Calculated properties

H_i near the SiO2/4H-SiC(11-20) interface, 6.8 Å from interface 1 inside 4H-SiC, 1 C + 1 Si bonds in charge state +1, 4 Si bonds in charge state -1 / HSE06 hybrid DFT (remark: one site in one model) / total spin magnetic moment (q = +1) 0.00 μ_B / length of the shortest bond formed by the H atom, with C, charge state +1 1.109 Å / IAO charge of the H atom, charge state +1 0.26 e
amorphous Ga-Zn-O with Ga:Zn = 2:1, O atom (bonded to 1 Ga and 2 Zn; 2.80 Å from the defect) at an O vacancy (charge 0; the missing O was bonded to 2 Ga and 1 Zn; nearest metals Ga at 1.5 Å, Ga at 1.6 Å, Zn at 3.3 Å, Ga at 3.3 Å and Ga at 3.5 Å) / r2SCAN meta-GGA (remark: not checked against measurements; a learned potential made the glass; with the core hole its sign may differ) / initial-state oxygen 1s core-electron binding energy minus its mean value in the film without defects -0.84 eV / defect-induced initial-state shift in the O 1s binding energy of the same atom -0.05 eV
H-containing amorphous SiBCN (8 at.% H, simulated as Si28B24N54C8H10), reaction Si-N + HBr → Si-Br + H-N of one molecule with one Si-N bond, cleavage of one typical 1.67 Å bond between the attacked Si (bonded to 3 N, 1 C) and N (bonded to 3 Si, at 124° and 140° to the cleaved bond) / r2SCAN+rVV10 (remark: not checked against measurements; the glass is a bond-switching model; other bonds change too; this glass's gap and easiest reactions may be those of defects) / relative energy ΔE of the reactant complex (free gas + empty glass = 0) 6.64 eV
amorphous Ga-Zn-O with Ga:Zn = 1:2, O atom (bonded to 4 Zn; 2.86 Å from the defect) at interstitial H (charge -1; as a hydroxyl; nearest metals Zn at 2.4 Å, Zn at 2.4 Å, Ga at 2.5 Å, Zn at 2.9 Å and Zn at 3.1 Å) / r2SCAN meta-GGA (remark: such values missed their lab check; a learned potential made the glass; metals trap two of the electrons, and in HSE06 such forms are almost never as stable as charge +1; includes a lasting rearrangement of the glass) / ¹⁷O QCC (C_Q) -1.36 MHz / η (EFG) 0.89
α-AlF3(01-12) with one added AlF3 unit, reaction Al(OiPr)* + F* + iPrOH(g) → Al(OiPr)2* + HF(g) at the added Al atom (originally bonded to 5 F), 1.92 nm² cell / RPBE//r2SCAN+rVV10 (remark: not checked against measurements) / reaction energy of the ligand uptake step 0.67 eV
ligand-exchange pathway from Si(OCH3)4 + AlCl3 to SiCl(OCH3)3 + Al(CH3O)Cl2 in the gas phase / ωB97X-D3(BJ) / entropy of reaction at 298 K and 1 bar 17.7 J/(mol K) / ΔZPE of reaction -0.2 kJ mol⁻¹
rhombohedral Sb2Te3 in R-3m, Rh on Sb's site / DD-RSH-CAM / Rh–Te nearest-neighbour bond length for charge 0 2.67 Å / magnitude of the Rh displacement from its lattice site for defect charge 0 0.34 Å
monoclinic zirconia in P21/c, no. 14, magnesium-nitrogen pair (Mg_{Zr}–N_{O}), charge +2, spin 1/2, on the O site with 3 Zr at a mean 2.09 Å, about C1 symmetry, nucleus: Zr with 6 O at 2.00 to 2.30 Å and 1 N at 2.63 Å, 2.63 Å from the atom with the most spin / HSE06 hybrid DFT (remark: the isotropic part lacks core polarization) / anisotropic component (A∥ − A_iso)/2 of the ⁹¹Zr hyperfine tensor -2.94 MHz
Tl-substituted SiGe (F-43m, 1.56% Tl occupancy on the Si site, 3.7×10²⁰ cm⁻³), non-SOC calculation, ordered alloy host at its undoped r2SCAN lattice constants, periodic neutral impurity array / r2SCAN meta-GGA (remark: not checked against measurements) / E_VBM − EF 0.178 eV / energy difference between the conduction band edge and the Fermi level (Ec − EF) 0.830 eV
diffusion of the pair of substitutional Ti and a vacancy on Al sites along the Σ11 (113)[1-10] symmetric tilt grain boundary in L12 Al3Sc / RPBE (remark: not checked against measurements; not relaxed in its magnetic state) / segregation energy referenced to the identical defect in bulk Al3Sc (negative values favor segregation) -0.12 eV
dissociation of adsorbed HCOOH into adsorbed HCO and adsorbed OH on Ru(10-15) bearing 1.2 1,3-cyclohexadiene molecules per nm², 1.69 nm² cell, chd: 1,3-cyclohexadiene / rev-vdW-DF2 (remark: this method missed its lab check on clean surfaces' barriers) / intrinsic activation energy of the surface step, from the adsorbed reactant 0.43 eV / Ea,rev (from separately adsorbed products) 1.26 eV
one adsorbed silver atom at a step with a triangular microfacet (B type) on the (111) surface of gold / r2SCAN+rVV10 / first-neighbor distance to Au at the foot of the step 2.69 Å / Bader charge at the step's foot 0.27 e / absolute Hirshfeld spin moment at the foot of the step 0.00 μ_B
alpha-Al2O3 in R-3c, vanadium (V, which isn't a vacancy) on Al's site, in its lowest form at each charge / r2SCAN meta-GGA (remark: not checked against measurements) / relaxation volume ΔV_rel of the -1 charge state, Fermi energy at the valence band edge 7.1 Å3 / trace of the relaxation volume tensor for q = -1, EF at the CBM -0.8 Å3
SiH2(NEt2)2 adsorbed on bare wurtzite ZnO(10-10), molecular adsorption, coverage 0.54 nm⁻² / r2SCAN+rVV10 (remark: partly dissociated, with a bond stretched by over 18%) / shortest N-Zn bond length between adsorbate and surface 1.96 Å / shortest Si-O bond length between adsorbate and surface 1.69 Å / largest adsorption-induced change in Si-N bond length 0.352 Å / largest adsorption-induced change in C-N bond length 0.043 Å / largest adsorption-induced change in Si-H bond length -0.011 Å
adsorbed Mn monomer on Al(111) stretched biaxially by 1.5% / GGA-PBEsol (remark: not checked against measurements) / Ea for hopping along the fast-diffusion direction 0.050 eV
cobalt aluminide (CoAl) in Pm-3m, no. 221, mode I cleavage on (110), cleaved between atomic layers 1.99 Å apart, each surface terminated by both Co and Al / PBEsol on rescaled r2SCAN geometries (remark: not checked against measurements; alternating moments, which are left out, would lower it) / ideal work of separation W_sep to create two unrelaxed surfaces 5.03 J/m2 / peak cohesive stress in unrelaxed cleavage, approximated by the stress at r2SCAN's peak-stress opening 35.7 GPa